Calculated properties

Compound; Case; Method; Remark; Result
fcc Cu(111) / L12 Ni3Si(111) junction; stacking listed from the bottom, 4:1 coincidence supercell, up to 1.6% strain, close-packed rows aligned; RPBE; "the same calculation in r2SCAN missed its lab check; an idealized interface"; adhesion work of Ni3Si atop Cu 2.54 J/m²
D022 Al3Ti(112) / 7 atomic planes of N-terminated rock-salt TiN(111) / D022 Al3Ti(112) junction; stack listed bottom to top, 3:10:3 surface unit cells, maximum strain 2.9%, twist between close-packed rows of successive crystals 28° then 28°, leads aligned; GGA-PBEsol; "the same calculation in r2SCAN missed its lab check; an idealized interface; a lower structure may exist"; Wa, TiN/overlying Al3Ti interface 4.01 J/m²